Within rVV10, a 2D form of W2MoS6 (biaxially strained in plane by +1%) is found to have an ionization energy of 5.93 eV.
A 2D form of In3Al2GaSe6 (uniaxial strain ε_xx = +0.75%, x ∥ shortest lattice vector) was studied in HSE06@PBE (remark: doubtful), where its ionization energy equals 6.60 eV.
Within GGA-PBEsol, a 2D form of MoSe2 (biaxially strained in plane by -2%) is found to have an ionization energy of 5.27 eV.
A 2D form of LaOBiS2 was studied in r2SCAN+rVV10, where its ionization energy equals 5.43 eV.
A 2D form of ordered MoSe0.5Te1.5 (+1% uniaxial strain along the shortest lattice vector, other dimensions fixed) was studied in r²SCAN (remark: doubtful), where its ionization energy equals 5.30 eV.
Within r2SCAN+rVV10, a sheet of Sn3S4Se2 (remark: doubtful) is found to have an ionization energy of 6.43 eV.
A sheet of CdCl2 was studied in GGA-PBEsol, where its ionization energy equals 7.93 eV.
Within LDA, a 2D form of MoSeTe is found to have an ionization energy of 5.30 eV.